DFT results

1. Ba2AlSbAs (P21/m, No. 11): r2SCAN+rVV10 states at the Fermi level per eV per atom of its element (Ba 5d) 0.45, states at the Fermi level per eV per atom of its element (Al 3p) 0.43, states at the Fermi level per eV per atom of its element (Sb 5s) 0.050, states at the Fermi level per eV per atom of its element (Sb 5p) 0.15, states at the Fermi level per eV per atom of its element (As 4s) 0.004, states at the Fermi level per eV per atom of its element (As 4p) 0.11